Calculated properties

Calculations on rock-salt YSb [Fm-3m] with PBEsol+SOC yield a critical temperature for superconductivity with Coulomb parameter μ* = 0.10 of 0.00 K and a critical temperature for superconductivity with Coulomb parameter μ* = 0.16 of 0.00 K.

With HSE06+SOC, we obtain for holes in Li2Nb4O11 [C2/m] (remark: The holes are so heavy that they may hop rather than move in bands, which the calculation assumes) a (S²σ/τ)_max at T = 300 K of 14 ×10¹⁰ W/(m K² s), a (S²σ/τ)_max at T = 600 K of 16 ×10¹⁰ W/(m K² s) and a (S²σ/τ)_max at T = 900 K of 16 ×10¹⁰ W/(m K² s).

Calculations on electrons in HgGeS [P3m1] with r²SCAN+SOC (remark: The undoped crystal's own electrons and holes change the coefficient by 10 μV/K or more up to 10¹⁹ per cm³ at 900 K, and the second set's often at heavier doping and lower temperature too. Those values hang on the gap, and on giving electrons and holes the same relaxation time. r2SCAN usually makes a gap too narrow. HSE06 gives these bands a gap of 0.94 eV) yield a maximum PF/τ at 600 K with a Seebeck coefficient of at least 100 μV/K in magnitude of 29 ×10¹⁰ W/(m K² s) and a maximum PF/τ at 900 K with a Seebeck coefficient of at least 100 μV/K in magnitude of 57 ×10¹⁰ W/(m K² s).

Calculations on holes in LiSbO3 [Pnna] with r²SCAN+SOC yield a Seebeck coefficient (1e+18 cm⁻³ doping, 600 K) of 736 μV/K, a Seebeck coefficient (1e+19 cm⁻³ doping, 600 K) of 538 μV/K, a Seebeck coefficient (1e+20 cm⁻³ doping, 600 K) of 341 μV/K and a Seebeck coefficient (1e+21 cm⁻³ doping, 600 K) of 156 μV/K.

Calculations on Li2SrGeS4 [I-42m] with r²SCAN yield a shortest Ge–S distance of 2.22 angstrom, a shortest Li–S distance of 2.47 angstrom and a shortest Sr–S distance of 3.09 angstrom.

With r²SCAN, we obtain for CaCuGeO4·H2O [P21/c] a vib. free energy (50 K) of 117 meV per atom, a vib. free energy (100 K) of 116 meV per atom, a vib. free energy (200 K) of 109 meV per atom, a vib. free energy (298 K) of 95 meV per atom, a vib. free energy (600 K) of 23 meV per atom and a vib. free energy (1000 K) of -123 meV per atom.

Calculations on Lu3ScO6 [R-3] (at 300 K) with r²SCAN yield a κ_lat (a axis) of 14 W/mK, a lattice thermal conductivity along [010] of 14 W/mK and a LTC along the c-axis of 12 W/mK.

With r²SCAN+SOC, we obtain for SrAgTeF [P4/nmm] an undoped thermopower at 900 K with ∇T along a of -290 μV/K and a S_c (undoped, 900 K) of -1033 μV/K.